Computed values

compound, space group, theory, remark, heat of formation [eV atom⁻¹]
monoclinic Ca1 I3 Tl1, "P21/m, no. 11", LDA, -, -1.51
rhombohedral C1 Ti2, "R-3m, no. 166", LAK, -, -0.71
orthorhombic ordered Zn0.75Hg0.25Se, "Amm2, no. 38", GGA-PBEsol, -, -0.49
rhombohedral Hf1 Se6 Sn2, "R-3, no. 148", revTPSS, doubtful: it includes the strain energy of another functional's geometry, -0.67
trigonal Ga1 Hg1 I1, "P3m1, no. 156", rev-vdW-DF2, -, -0.37
cubic Pd1 Rh1 Y2, "Fm-3m, no. 225", optB88-vdW, doubtful: it includes the strain energy of another functional's geometry, -0.94
Ta2V4C3N3, P3m1, HSE, -, -0.77
TaCo5, Cmmm, GGA-PBEsol, -, -0.11
tetragonal Ni2 Pd1 Sn1, "P4/mmm, no. 123", SCAN, doubtful: it includes the strain energy of another functional's geometry, -0.20
monoclinic Se7 Si2 Y2, "C2/m, no. 12", GGA-PBEsol, -, -0.89
tetragonal Mg4 Se2 Te3 Zn1, "I-4m2, no. 119", LDA, doubtful: it includes the strain energy of another functional's geometry, -0.88
LiCd2InTe4, I-42m, GGA-PBEsol, -, -0.48